triclinic WSr₂K₃O₆ [P-1, triclinic] | r²SCAN+U | local magnetic moment on W 0.45 μB
rhombohedral Cu₂Ni₁₅Sc₂ [R-3m, rhombohedral] | r2SCAN | local magnetic moment on Sc -0.12 μB